Computed values

formula & space group & case & method & result \\
\hline
ordered Cd$_{0.5}$Hg$_{0.5}$SnSe & Pccm & superlattice, 1/1 stacking & PBEsol+D3(BJ) & computed bandgap energy 0.00 eV \\
Ga$_2$Al$_2$N$_2$PAs & Amm2 & superlattice, 1/1 stacking & GGA-PBEsol & reflectance (589 nm) 26.15 %; n at 589 nm 3.041; extinction coefficient at 589 nm 0.379; extinction coefficient at 193 nm 2.543 \\